Calculated properties

compound  symmetry  system  functional  remark  result
gaseous Hf(OMe)4(PMe3)  -  name: tetramethoxo(trimethylphosphine)hafnium  binary-encounter-Bethe (BEB) theory on Hartree-Fock orbitals with an ωB97M-V threshold  not checked against measurements  10 eV total electron ionisation (EI) cross-section 0.272 Å²; 12 eV total electron ionisation (EI) cross-section 0.970 Å²; 15 eV total electron ionisation (EI) cross-section 3.55 Å²; 20 eV total electron ionisation (EI) cross-section 10.2 Å²; 30 eV total electron ionisation (EI) cross-section 21.0 Å²; 50 eV total electron ionisation (EI) cross-section 30.4 Å²
alpha-quartz silica  P3221  gallium–sulfur defect pair (Ga_Si–S_O), defect charge +1, C1 point symmetry  PBEsol at r²SCAN's lattice  -  S–O bond length at the defect 1.652 angstrom